{"compound": "clean Ir(111) surface", "system": "C atom (bonded to 3 H and Pt; C-Pt 2.05 Å) of intact adsorbed Pt(MeCp)Me3, coverage 0.98 per nm²", "method": "r²SCAN ΔSCF on r²SCAN+rVV10 geometries", "remark": "its lab check passed, but had no case like this; a charge-transfer final state, so the main line may lie higher", "core-level C 1s binding energy (from the Fermi level, calibrated to one measured line) [eV]": 284.03}
{"compound": "amorphous InGaZnO4", "system": "O atom (bonded to 1 In, 1 Ga and 1 Zn; 2.80 Å from the defect) at an O vacancy (charge +2; the missing O was bonded to 1 In and 3 Zn; nearest metals Zn at 2.2 Å, In at 2.2 Å, Zn at 2.4 Å, Zn at 2.5 Å and Zn at 3.3 Å)", "method": "r²SCAN", "remark": "not checked against measurements; a learned potential made the glass; without the cell's charged background, about 0.2 eV higher per unit of positive charge; with the core hole its sign may differ", "initial-state O 1s binding-energy shift (relative to its element's mean in the defect-free film) [eV]": -0.03, "initial-state O 1s binding-energy shift (relative to the same atom without the defect) [eV]": 0.66}